MgZr3 (I4/mmm)
functional: r2SCAN
length of lattice vector a: 4.438 Å
length of lattice vector c: 9.144 Å
density: 5.495 g/cm3
average nearest-neighbor distance: 3.138 Å

AcCuOTe (P4/nmm), biaxial ε_∥ = +2%, (001) plane
functional: r2SCAN+D4
lowest q = 0 optical phonon frequency ν_opt (minus sign if imaginary): -26.39 cm⁻¹
mean clamped-ion dielectric constant: 7.463
directionally averaged long-wavelength refractive index: 2.732

Ba2ZnO2Br2 (C2/m)
functional: MS-PBEl
V/N: 26.3 A^3/atom

Ta2S5 (Cmmm)
functional: HSE06
V/N: 24.9 A^3/atom